First-principles data

- MnFe3Co2Ni10 (P4mm), middle pair: PBEsol shortest distance between the two Co atoms 3.561 Å